DFT results

With r2SCAN+rVV10, we obtain for the band of the bend of OH bonded to Hf and Si (mixed with the Si-O stretch of O bonded to Hf and Si; the higher in wavenumber of 2 such; one mode per cell) at the reacting site after the step O-H* + HfCl4 → O-HfCl3* + HCl on α-quartz SiO2(10-10) with 7.6 vicinal silanols per nm² (1.3 nm² cell) (remark: not checked against measurements; the product may have lower forms) a per-cell infrared absorption intensity for light polarized normal to the surface of 330 km/mol.

Calculations on the band of the C-H stretch of CH3 bonded to N (the higher in wavenumber of 2 such; 2 modes per cell) at the reacting site after the step SiMe3(NMe2) → SiMe3* + NMe2* on Mo(110) (clean) (1.1 nm² cell) with r2SCAN+rVV10 (remark: not checked against measurements; the product may have lower forms) yield a per-cell infrared absorption intensity for light polarized normal to the surface of 53 km/mol.